First-principles data

hexagonal MoBaSe₃ (#194), at 4 GPa by MS1 → net magnetic moment μ 0.27 μB/atom
MnIrCoPb (F-43m) by GGA-PBEsol → net magnetic moment μ 1.26 μB/atom